{"formula": "CsNi2P2", "sg": "I4/mmm", "xc": "r2SCAN", "spin polarisation of the current, negative for the minority spin [%]": 0.00, "lowest plasma frequency of any direction [eV]": 1.12, "highest plasma frequency of any direction [eV]": 5.68, "resistivity times mean free path [10⁻¹⁶ Ω m²]": 14.4, "resistivity times mean free path, along the best axis [10⁻¹⁶ Ω m²]": 9.8, "resistivity times mean free path, along the worst axis [10⁻¹⁶ Ω m²]": 244.7}